DFT results

(001) tetragonal SrRhGa surface (#129), Sr termination above Ga
functional: r2SCAN meta-GGA
half the trace of the surface stress tensor (tensile positive): 0.5 N/m

(100) orthorhombic Ba₂La₂Se₅ surface (#64), Ba termination above 2 Se, from the bulk band edges
functional: HSE06 hybrid DFT
ionization energy: 3.15 eV

cubic GeTe (Fm-3m), (311) surface, ending in half a plane of Ge over Te
functional: r2SCAN+rVV10
half the trace of the surface stress tensor (tensile positive): -0.4 N/m

(101̄2) trigonal AgIrSbO₆ surface (#163), 2 O termination above 2 O and IrSb
functional: r2SCAN meta-GGA
Δz of surface O (positive away from the slab center): -0.06 Å

Ca6Ag16N (Im-3m), (110) surface, ending in half a plane of Ca over Ag
functional: r2SCAN meta-GGA
WF: 3.32 eV

triclinic BaP₈ (#2), Si incorporated on the P sublattice, site 2i at 0.1 0.73 0.96, in the growth that favours it most
functional: r2SCAN with HSE06 band edges
formation energy in the +1 charge state with the Fermi level at the valence band maximum: 0.88 eV
formation energy in the 0 charge state with the Fermi level at the valence band maximum: 1.24 eV
formation energy in the -1 charge state with the Fermi level at the valence band maximum: 1.74 eV

rhombohedral ordered Mg₀.₅Zn₀.₅O (#166), Cl incorporated on the O sublattice
functional: HSE06 hybrid DFT
(0/+) level relative to the valence band maximum: 4.45 eV
(0/+) level's depth below the conduction band minimum: 0.02 eV

rhombohedral Sr₂Ti₇O₁₆ (#148), neutral Sr-site vacancy, Sr-rich
functional: r2SCAN meta-GGA
ΔE_f: 7.08 eV